Relaxed structures from a DFT study of CH3CHCH2 adsorbed on Si-terminated Mo5Si3(110)

They can include metastable forms and reference structures, such as a clean host or a free molecule. Learned potentials proposed many of the starting structures, and made any amorphous part.

A slab (C3H6Mo30Si24), relaxed in rev-vdW-DF2 with the first 21 atoms held:
63
Lattice="10.0396 0 0 -0.743 10.012 0 0 0 25" pbc="T T F"
Si 9.141 0.834 6
Si 7.344 2.503 6
Si 5.547 4.172 6
Si 3.75 5.84 6
Si 1.953 7.509 6
Si 0.156 9.178 6
Mo 6.842 0.161 7.01
Mo 1.4 1.508 7.01
Mo 3.248 3.498 7.01
Mo 7.846 4.845 7.01
Mo -0.346 6.835 7.01
Mo 4.251 8.183 7.01
Si 4.121 0.834 7.129
Si 0.527 4.172 7.129
Si 6.973 7.509 7.129
Mo 8.93 2.409 8.058
Mo 5.758 2.597 8.058
Mo 5.335 5.746 8.058
Mo 2.164 5.935 8.058
Mo 1.741 9.083 8.058
Mo 8.61 9.272 8.058
Mo 4.992 0.009 9.429
Si 0.776 0.836 9.374
Si 7.449 0.85 9.379
Mo 3.244 1.66 9.421
Mo 1.414 3.357 9.42
Si 3.903 4.203 9.372
Si 7.185 4.18 9.384
Mo -0.362 4.979 9.429
Mo 7.856 6.696 9.437
Si 0.297 7.491 9.379
Si 3.636 7.477 9.385
Mo 6.096 8.33 9.438
Mo 8.954 2.422 10.721
Mo 1.753 9.109 10.72
Mo 8.595 9.257 10.73
Mo 5.742 2.562 10.768
Mo 5.357 5.772 10.842
Mo 2.132 5.914 10.766
Mo 6.838 0.139 11.731
Mo 1.404 1.512 11.729
Mo 3.208 3.455 11.652
Mo 7.919 4.854 11.705
Mo -0.368 6.83 11.731
Mo 4.257 8.255 11.709
Si 4.109 0.851 11.849
Si 0.546 4.159 11.849
Si 6.969 7.502 11.857
Si 7.411 2.518 12.748
Si 1.961 7.574 12.741
Si 9.145 0.829 12.754
Si 5.587 4.131 12.802
Si 3.705 5.885 12.812
Si 0.151 9.181 12.754
C 5.215 4.491 14.645
C 4.008 5.461 14.676
H 3.105 4.916 15.003
H 6.111 4.965 15.079
H 5.029 3.556 15.197
H 5.1 7.269 15.218
C 4.24 6.676 15.572
H 3.364 7.341 15.59
H 4.451 6.357 16.606

A slab (C3H6Mo30Si24), relaxed in rev-vdW-DF2 with the first 21 atoms held:
63
Lattice="10.0396 0 0 -0.743 10.012 0 0 0 25" pbc="T T F"
Si 9.141 0.834 6
Si 7.344 2.503 6
Si 5.547 4.172 6
Si 3.75 5.84 6
Si 1.953 7.509 6
Si 0.156 9.178 6
Mo 6.842 0.161 7.01
Mo 1.4 1.508 7.01
Mo 3.248 3.498 7.01
Mo 7.846 4.845 7.01
Mo -0.346 6.835 7.01
Mo 4.251 8.183 7.01
Si 4.121 0.834 7.129
Si 0.527 4.172 7.129
Si 6.973 7.509 7.129
Mo 8.93 2.409 8.058
Mo 5.758 2.597 8.058
Mo 5.335 5.746 8.058
Mo 2.164 5.935 8.058
Mo 1.741 9.083 8.058
Mo 8.61 9.272 8.058
Mo 5.004 0.022 9.438
Si 0.785 0.802 9.386
Si 7.485 0.817 9.379
Mo 3.245 1.655 9.438
Mo 1.398 3.346 9.429
Si 3.855 4.188 9.379
Si 7.223 4.173 9.374
Mo -0.35 4.998 9.42
Mo 7.859 6.694 9.419
Si 0.308 7.542 9.371
Si 3.592 7.517 9.385
Mo 6.084 8.317 9.43
Mo 8.942 2.435 10.72
Mo 5.744 2.582 10.73
Mo 5.361 5.76 10.72
Mo 2.148 5.901 10.768
Mo 1.765 9.109 10.841
Mo 8.577 9.252 10.769
Mo -0.386 6.789 11.649
Mo 6.822 0.155 11.732
Mo 1.405 1.582 11.709
Mo 3.244 3.477 11.73
Mo 7.849 4.849 11.729
Mo 4.325 8.194 11.708
Si 0.515 4.189 11.848
Si 6.992 7.497 11.849
Si 4.117 0.829 11.858
Si 9.151 0.904 12.747
Si 3.818 5.857 12.745
Si 7.339 2.507 12.754
Si 5.55 4.168 12.754
Si 1.994 7.47 12.806
Si 0.113 9.225 12.806
C 0.408 8.778 14.647
C 1.601 7.791 14.671
H -0.509 8.304 15.037
H 0.465 5.975 15.074
H 2.494 8.305 15.066
H 0.599 9.686 15.238
H 2.197 5.838 15.46
C 1.333 6.521 15.477
H 1.119 6.771 16.53

A slab (C3H6Mo30Si24), relaxed in rev-vdW-DF2 with the first 21 atoms held:
63
Lattice="10.0396 0 0 -0.743 10.012 0 0 0 25" pbc="T T F"
Si 9.141 0.834 6
Si 7.344 2.503 6
Si 5.547 4.172 6
Si 3.75 5.84 6
Si 1.953 7.509 6
Si 0.156 9.178 6
Mo 6.842 0.161 7.01
Mo 1.4 1.508 7.01
Mo 3.248 3.498 7.01
Mo 7.846 4.845 7.01
Mo -0.346 6.835 7.01
Mo 4.251 8.183 7.01
Si 4.121 0.834 7.129
Si 0.527 4.172 7.129
Si 6.973 7.509 7.129
Mo 8.93 2.409 8.058
Mo 5.758 2.597 8.058
Mo 5.335 5.746 8.058
Mo 2.164 5.935 8.058
Mo 1.741 9.083 8.058
Mo 8.61 9.272 8.058
Mo 5.004 0.022 9.438
Si 0.784 0.802 9.386
Si 7.485 0.817 9.379
Mo 3.245 1.655 9.438
Mo 1.398 3.345 9.429
Si 3.855 4.188 9.379
Si 7.222 4.173 9.374
Mo -0.35 4.997 9.419
Mo 7.859 6.694 9.419
Si 0.308 7.542 9.371
Si 3.593 7.517 9.385
Mo 6.084 8.317 9.43
Mo 8.941 2.434 10.72
Mo 5.744 2.582 10.73
Mo 5.361 5.76 10.72
Mo 2.148 5.901 10.768
Mo 1.765 9.11 10.842
Mo 8.577 9.252 10.769
Mo -0.388 6.788 11.649
Mo 6.822 0.155 11.732
Mo 1.405 1.582 11.709
Mo 3.244 3.477 11.73
Mo 7.85 4.85 11.728
Mo 4.324 8.194 11.709
Si 0.515 4.189 11.847
Si 6.992 7.498 11.849
Si 4.117 0.829 11.859
Si 9.151 0.903 12.747
Si 3.819 5.857 12.745
Si 7.339 2.507 12.754
Si 5.55 4.168 12.754
Si 1.995 7.47 12.805
Si 0.113 9.223 12.806
C 0.417 8.786 14.647
C 1.584 7.767 14.67
H 0.384 5.977 15.009
H 2.482 8.244 15.096
H -0.506 8.346 15.058
H 0.644 9.697 15.22
H 2.105 5.773 15.413
C 1.264 6.484 15.438
H 1.044 6.713 16.494

A slab (C3H6Mo30Si24), relaxed in rev-vdW-DF2 with the first 21 atoms held:
63
Lattice="10.0396 0 0 -0.743 10.012 0 0 0 25" pbc="T T F"
Si 9.141 0.834 6
Si 7.344 2.503 6
Si 5.547 4.172 6
Si 3.75 5.84 6
Si 1.953 7.509 6
Si 0.156 9.178 6
Mo 6.842 0.161 7.01
Mo 1.4 1.508 7.01
Mo 3.248 3.498 7.01
Mo 7.846 4.845 7.01
Mo -0.346 6.835 7.01
Mo 4.251 8.183 7.01
Si 4.121 0.834 7.129
Si 0.527 4.172 7.129
Si 6.973 7.509 7.129
Mo 8.93 2.409 8.058
Mo 5.758 2.597 8.058
Mo 5.335 5.746 8.058
Mo 2.164 5.935 8.058
Mo 1.741 9.083 8.058
Mo 8.61 9.272 8.058
Mo 4.992 0.009 9.43
Si 0.776 0.836 9.374
Si 7.449 0.851 9.379
Mo 3.243 1.66 9.42
Mo 1.414 3.358 9.42
Si 3.903 4.203 9.372
Si 7.185 4.18 9.385
Mo -0.362 4.979 9.429
Mo 7.856 6.696 9.437
Si 0.297 7.492 9.379
Si 3.636 7.477 9.385
Mo 6.097 8.33 9.437
Mo 8.954 2.422 10.72
Mo 1.753 9.11 10.72
Mo 8.595 9.257 10.73
Mo 5.741 2.563 10.768
Mo 5.357 5.772 10.842
Mo 2.131 5.914 10.766
Mo 6.838 0.14 11.731
Mo 1.404 1.512 11.729
Mo 3.207 3.456 11.652
Mo 7.919 4.854 11.706
Mo -0.368 6.83 11.731
Mo 4.257 8.255 11.708
Si 4.108 0.852 11.849
Si 0.546 4.16 11.849
Si 6.968 7.503 11.857
Si 7.411 2.518 12.748
Si 1.961 7.575 12.741
Si 9.145 0.83 12.754
Si 5.588 4.131 12.802
Si 3.705 5.884 12.81
Si 0.151 9.182 12.754
C 5.203 4.477 14.646
C 4.022 5.479 14.676
H 3.11 4.969 15.03
H 6.104 4.918 15.102
H 4.982 3.537 15.176
H 5.177 7.265 15.16
C 4.305 6.706 15.542
H 3.45 7.398 15.559
H 4.525 6.403 16.579

A slab (C3H6Mo30Si24), relaxed in rev-vdW-DF2 with the first 21 atoms held:
63
Lattice="10.0396 0 0 -0.743 10.012 0 0 0 25" pbc="T T F"
Si 9.141 0.834 6
Si 7.344 2.503 6
Si 5.547 4.172 6
Si 3.75 5.84 6
Si 1.953 7.509 6
Si 0.156 9.178 6
Mo 6.842 0.161 7.01
Mo 1.4 1.508 7.01
Mo 3.248 3.498 7.01
Mo 7.846 4.845 7.01
Mo -0.346 6.835 7.01
Mo 4.251 8.183 7.01
Si 4.121 0.834 7.129
Si 0.527 4.172 7.129
Si 6.973 7.509 7.129
Mo 8.93 2.409 8.058
Mo 5.758 2.597 8.058
Mo 5.335 5.746 8.058
Mo 2.164 5.935 8.058
Mo 1.741 9.083 8.058
Mo 8.61 9.272 8.058
Mo 5.01 0.015 9.402
Si 0.776 0.839 9.389
Si 7.466 0.835 9.379
Si 3.86 4.159 9.411
Si 7.218 4.163 9.379
Mo -0.36 4.995 9.406
Mo 7.854 6.689 9.427
Si 0.279 7.519 9.379
Si 3.623 7.516 9.379
Mo 6.092 8.328 9.429
Mo 3.231 1.653 9.454
Mo 1.418 3.348 9.453
Mo 8.957 2.403 10.728
Mo 5.341 5.748 10.712
Mo 2.162 5.922 10.73
Mo 8.603 9.264 10.724
Mo 5.709 2.612 10.752
Mo 1.74 9.121 10.753
Mo 6.833 0.151 11.729
Mo 7.865 4.857 11.722
Mo -0.357 6.82 11.722
Mo 4.265 8.207 11.727
Si 4.194 0.78 11.759
Si 0.477 4.214 11.765
Si 6.974 7.508 11.839
Mo 1.391 1.531 11.865
Mo 3.217 3.514 11.984
Si 7.354 2.505 12.733
Si 3.777 5.893 12.731
Si 1.949 7.503 12.748
Si 9.111 0.802 12.781
Si 5.604 4.199 12.781
Si 0.131 9.142 12.781
H 1.403 1.92 13.826
C 2.462 2.366 13.816
H 1.566 4.29 14.215
H 3.17 1.674 14.287
C 2.499 3.717 14.276
H 4.361 3.581 15.385
C 3.381 4.079 15.443
H 3.552 5.163 15.522
H 2.885 3.752 16.375
